Simulation summary

PBEsol on HSE06 geometries predicts that the Ge_C–C_i complex in diamond (carbon) (charge +1, spin 1/2, about C1 symmetry, nucleus: C with 3 C at 1.30 to 1.44 Å, part of the defect and with the most spin) has an isotropic ¹³C hyperfine coupling a of 53.4 MHz, an axial ¹³C hyperfine coupling b (A∥ = a + 2b) of 40.6 MHz and a net spin on the atom (in its Voronoi cell) of 0.342 electrons. PBEsol on HSE06 geometries predicts that Mg on Si's site next to Si on C's site in 4H-SiC in P63mc (4H polytype, charge +1, spin 1/2, on the hexagonal site of Si and the quasi-cubic site of C, about Cs symmetry, nucleus: C with 4 Si at 1.88 to 1.90 Å, 3.24 Å from the atom with the most spin, mean of 2 alike) (remark: this charge is never the stable one) has an isotropic ¹³C hyperfine coupling a of 17.5 MHz, an axial ¹³C hyperfine coupling b (A∥ = a + 2b) of 6.02 MHz and a net spin on the atom (in its Voronoi cell) of 0.059 electrons.